Computed values

Within rVV10, VNiCl4I2 (C2/m) is found to have a density of states N(E) averaged over approximately E_F ± 0.2 eV of 0.686 states/eV per atom, a spin polarisation near the Fermi level of 88.63 % and a maximum spin magnetic moment on a single atom of 1.397 Bohr magnetons.